DFT results

W3Al5 [Pmmm], point defect Cd_Al (site 3 of 4), 10% Cd; DFT-r2SCAN; mean density of states in a window of roughly ±0.4 eV centred on E_F 0.547 states/eV per atom
PdTa2S3Se3 [Cm], neutral Ta vacancy (next to 4 S and 3 Se), 27-atom cell; DFT (LDA); mean density of states in a window of roughly ±0.4 eV centred on E_F 0.242 states/eV per atom
BaN2 [C2/c]; DFT-PBEsol; mean density of states in a window of roughly ±0.2 eV centred on E_F 0.461 states/eV per atom
Mg4CdS5 [R3m], (11-20) face, 8.1 Å film; DFT-PBE; E_vac − E_CBM 3.5 eV
zinc blende AlP, (110) face, 15.5 Å film; DFT-PBE; E_vac − E_CBM 4.5 eV
β-MoB2 [R-3m], point defect H_i[0], 24-atom cell; DFT-r2SCAN; mean density of states in a window of roughly ±0.4 eV centred on E_F 0.255 states/eV per atom
O1-NiO2 [P-3m1], point defect V_Ni[0], under -0.5% of biaxial strain in the (0001) plane, 27-atom cell; DFT (LDA); calculated occupied-unoccupied gap 0.038 eV
Ti2MoAl [Fm-3m]; DFT (LDA) (remark: doubtful: it includes the strain energy of another functional's geometry); ΔH_f -0.3 eV/atom
AlAsN2O [Cc], (010) face, 8.7 Å film; r²SCAN+D3(BJ)-ATM; E_vac − E_CBM 4.0 eV
Pb2SSe [P4/mmm], (110) face, 6.0 Å film; MS2; ionization potential (IP) 4.5 eV
Ga4AlAs5 [Imm2]; DFT-PBEsol; ΔH_f -0.3 eV/atom
Si6C5Ge [P1], neutral Si vacancy (site 4 of 6), 36-atom cell; DFT-r2SCAN; mean density of states in a window of roughly ±0.4 eV centred on E_F 0.167 states/eV per atom